Computed values

HfAg$_5$ in P4/mmm, no. 123, +2% biaxial strain in the (001) plane, other dimensions held by PBEsol → lowest optical phonon at the zone centre (negative if imaginary) 54.47 cm⁻¹
SrZn$_2$O$_3$ in Immm, no. 71 by PBEsol (remark: without LO-TO splitting) → highest zone-center phonon 580 cm⁻¹